Calculated properties

| compound | system | theory | lowest Wiberg bond order from Ge to the ligand's phenolic O | highest Wiberg bond order from Ge to the ligand's phenolic O | lowest Wiberg bond order from Ge to hydroxide | highest Wiberg bond order from Ge to hydroxide |
|---|---|---|---|---|---|---|
| aqueous species Ge(C$_6$H$_4$O$_2$)(OH)$_3$⁻ | trigonal bipyramidal, singlet, ligand bound by 2 phenolic O; ligand, in any protonation state: catecholate | ωB97M-V/SMD//B3LYP-D4 with no outer waters | 0.50 | 0.60 | 0.64 | 0.71 |